First-principles data

According to Stillinger-Weber (force field), Hg3Zn4Te7 [R3m] (-1.5% biaxial strain in the (0001) plane) has a volume of 30.0 Å³/atom.

At the rev-vdW-DF2 level, Ga2S2ClI [Pmm2] shows a volume of 23.8 Å³/atom.